PBEsol predicts that a Ge-for-Sn substitution complexed with a Sn-site vacancy (Ge_Sn–V_Sn) in rutile stannic oxide (P4_2/mnm, #136) (most stable configuration on the diffusion path) (remark: depends on the cell's size; a rival form or path lies close; not checked against measurements) has a lowest of the three principal elastic dipole components, charge -4, Fermi level pinned to the VBM (positive = lattice dilation) of 1.4 eV, an intermediate principal value of the force dipole tensor (elastic dipole, positive for dilation of the crystal) in the -4 charge state, E_F at the valence band top of 1.8 eV and a most positive principal value of the elastic dipole tensor for charge state -4, Fermi level pinned at the VBM (positive for an expansive defect) of 3.2 eV. HSE06 gives Co on Zn's site in wurtzite ZnO (P63mc) (net spin 4 μB at charge +1 and 3 μB at charge 0) (remark: such barriers missed their lab check, and real ones can be far lower) an electron capture barrier E_b (classical, CCD, initial charge state q = +1) of 0.09 eV, an E_b (Marcus), electron capture, q = +1 of 0.09 eV and a hole capture barrier from Marcus theory (initial charge state 0) of 0.01 eV. r²SCAN ΔSCF on r²SCAN+rVV10 geometries predicts that an O atom (in a molecule with no bond to the surface; bonded to C; one of 2 alike) of intact adsorbed RuCpEt(CO)2 on hydroxylated α-cristobalite SiO2(101) (single silanols, 4.9 OH/nm²) (adsorbed at an areal density of 0.61/nm²) (remark: its lab check passed, but had no case like this) has an O 1s binding energy (referenced to the vacuum level of the adsorbate-free surface, calibrated to one measured line) of 539.07 eV, a binding energy offset of the oxygen 1s photoemission peak from the substrate's own peak of 1.10 eV, an initial-state O 1s chemical shift referenced to the substrate signal of 1.75 eV and a relaxation contribution to the O 1s chemical shift with respect to the substrate peak of -0.65 eV. optB86b-vdW predicts that the AbC/AcB structure of antiparallel (AP) bilayer CaI2 (stacking written from the bottom layer up, anion sites capitalized) (remark: not checked against measurements) has a calculated electronic band gap of 3.7 eV. r²SCAN predicts that an O atom (bonded to 3 In; 3.18 Å from the defect) at interstitial H (charge +1; as a hydroxyl; nearest metals In at 2.5 Å, In at 2.6 Å, In at 2.7 Å, In at 2.8 Å and In at 3.2 Å) in amorphous InZnO_x (In/Zn = 5/1) (remark: not checked against measurements; a learned potential made the glass; without the cell's charged background, about 0.2 eV higher per unit of positive charge; with the core hole its sign may differ) has an initial-state ΔBE(O 1s) vs. the O mean in the defect-free film of 0.32 eV and an O 1s binding energy shift in the initial-state approximation, relative to the same atom without the defect of 0.08 eV. HSE06 gives a Si vacancy with added 2 H near the interface of HfO2/SiO2 on Si(001) (3.0 Å into the silicon from its upper (001) interface with SiO2 (interface 1)) (remark: one site in one model; this method missed its lab check) an isotropic HFCC (29Si) of the atom with the largest spin population, charge state +1 of -110.7 MHz. HSE06 gives a regular Si-Si bond with added OH near the interface of nitrided SiO2 on Si(001) (1.2 Å into the Si from interface 1) (remark: one site in one model; a lower structure may be missing; this method missed its lab check) a (+1/-1) charge transition level above the Si VBM of 1.11 eV. r²SCAN gives an unsupported 0.9-nm-thick nanosheet with (100) faces, made of HfN (hafnium mononitride) (Fm-3m, #225) (4-layer slab) a geometry-optimised interlayer separation (layers 1 and 2 from the top) of 2.224 Å, a geometry-optimised interlayer separation (layers 2 and 3 from the top) of 2.265 Å and a geometry-optimised interlayer separation (layers 3 and 4 from the top) of 2.224 Å. r²SCAN on HSE06 geometries predicts that S on O's site next to Sn on Hf's site in monoclinic HfO2 (P21/c) (charge +1, spin 1/2, on the O site with 3 Hf at a mean 2.08 Å, about C1 symmetry, nucleus: Hf with 6 O at 2.03 to 2.23 Å and 1 S at 2.82 Å, 2.82 Å from the atom with the most spin) (remark: this charge is never the stable one; the isotropic part lacks core polarization) has a ¹⁷⁷Hf Fermi contact hyperfine interaction of 6.84 MHz and a dipolar ¹⁷⁷Hf hyperfine coupling constant T (A∥ = a_iso + 2T) of 4.11 MHz. r²SCAN ΔSCF on r²SCAN+rVV10 geometries predicts that a surface Al atom (bonded to 5 O; 2.4 Å below the adsorbate-free surface's top heavy atom; one of 2 alike) beside intact adsorbed pyridine on pristine surface of amorphous Al2O3 (adsorbed at an areal density of 0.90/nm²) (remark: one small patch, and a learned potential made the glass; its calibration, in a metal, may not carry over; a bond of the surface opens) has an Al 2p3/2 binding energy (referenced to the vacuum level of the adsorbate-free surface, calibrated to one measured line) of 80.14 eV. PBEsol predicts that W solute at the Ir(111)∥bcc-Ta(110) CSL interface (Γ = 1/0.77 atoms/nm², 6:5 interface supercell, twisted by 19.5°, Ta lattice strained 0.8% and -1.3%) (remark: the same calculation in r2SCAN missed its lab check; an idealized interface, with no sites tried inside the Ta; the conductor would break within itself first) has a Rice-Wang change in cleavage work per impurity atom (negative when embrittling), impurity left on the Ta side of the cleaved interface of 3.11 eV. DD-PBE0 on HSE06 geometries gives Br on O's site in beta-Ga2O3 (C2/m) (charge +2, spin 1/2, on the O site with 3 Ga at a mean 1.91 Å, about C1 symmetry, nucleus: Ga with 6 O at 1.92 to 2.16 Å, 2.16 Å from the atom with the most spin) (remark: this charge is never the stable one) a ⁶⁹Ga quadrupolar coupling constant C_Q of 23.5 MHz and a spin density integrated over the atom's Voronoi cell of -0.001 electrons. r²SCAN+rVV10 gives the reaction Si-H + HBr → Si-Br + H2 of one molecule with one Si-H bond in Si40C44H60 model of a-SiC:H at 42 at% H (at one 1.48 Å bond picked as typical, with the attacked Si bonded to 1 H, 1 C and 2 Si, and the leaving H to 1 Si, before the molecule comes) (remark: the glass is a bond-switching model) a Bader charge on the attacked Si atom of 1.09 e and a Bader charge on the leaving H atom of -0.66 e. HSE06 gives a Cl-for-C substitution complexed with a vanadium-for-Si substitution in 4H-silicon carbide (on the quasi-cubic site of C and the quasi-cubic site of Si, net spin 2 μB at charge +2 and 3 μB at charge +1) (remark: the spin is unsure; such values missed their lab check) an emission FWHM at 0 K for hole capture in charge state +1 of 0.46 eV. r²SCAN with HSE06 band edges predicts that a Mo interstitial defect (Mo_i) in InAl3As4 (P-43m, #215) (chemically ordered alloy) (remark: a lower state may be missing; such peaks were too low in GaN) has an emission peak energy for radiative electron capture in charge state +1 of 0.94 eV. rev-vdW-DF2//r²SCAN+rVV10 gives N2O/GaN(0001) with NH2 and NH3 on the top-layer Ga atoms in a 3:1 ratio (molecular adsorption, coverage 0.95 nm⁻²) (remark: not checked against measurements; the slab has an unscreened polarization field) an adsorbate binding energy E_b (more negative = stronger binding) of -0.16 eV.